Calculated properties

interstitial O near the interface of Al2SiO5 on GaN(0001), 1.3 Å into the GaN from interface 2, the N face, (000-1), of GaN against Al2SiO5, bonded to 4 Ga at charge +2, bonded to 3 Ga at charge -2
functional: TASK
remark: one site in one model; shallow levels aren't counted; includes a wider rearrangement of the stack; the defect moves or rebonds away from this site; its depth differs with its charge
q(EF = E_VBM), GaN: 2 e
stable charge state for the Fermi level at the GaN conduction band minimum: -2 e

Mg_Ga defect near the Al2O3-on-GaN(0001) interface, at a depth of 0.6 Å in GaN, measured from interface 1 between its Ga face (0001) and Al2O3
functional: DFT-HSE06
remark: one site in one model; shallow levels aren't counted
q(EF = E_VBM), GaN: 1 e
stable charge state for the Fermi level at the GaN conduction band minimum: -1 e

Ge-for-Ga substitution at a Ga dangling bond with three N back-bonds near the interface of SiO2 on polar GaN surfaces, at a depth of 0.6 Å in GaN, measured from interface 1 between its Ga face (0001) and SiO2
functional: DFT-r2SCAN
remark: one site in one model; shallow levels aren't counted; the defect moves or rebonds away from this site
q(EF = E_VBM), GaN: 2 e
stable charge state for the Fermi level at the GaN conduction band minimum: 0.00 e

an N vacancy near the interface of Si3N4 on GaN(1-100), 4.4 Å into the GaN from interface 2, at a site bonded to 4 Ga
functional: TASK
remark: one site in one model; shallow levels aren't counted
q(EF = E_VBM), GaN: 1 e
stable charge state for the Fermi level at the GaN conduction band minimum: -1 e

gallium vacancy in the vicinity of the interface between a pseudomorphic Al0.25Ga0.75N layer and GaN(0001), d = 1.6 Å from interface 2 into GaN, (000-1) N-face of GaN abutting Al0.25Ga0.75N, NN: 4 N
functional: TASK
remark: one site in one model; shallow levels aren't counted; the defect moves or rebonds away from this site
q(EF = E_VBM), GaN: 3 e
stable charge state for the Fermi level at the GaN conduction band minimum: -3 e

interstitial H in the near-interface region of a pseudomorphic Al0.5Ga0.5N/GaN(0001) heterostructure, 2.7 Å into GaN, measured from its Ga-face (0001) junction with Al0.5Ga0.5N (interface 1), N coordination 1 at defect charge +1, Ga coordination 3 at defect charge -1
functional: DFT-r2SCAN
remark: one site in one model; shallow levels aren't counted; its depth differs with its charge
q(EF = E_VBM), GaN: 1 e
stable charge state for the Fermi level at the GaN conduction band minimum: -1 e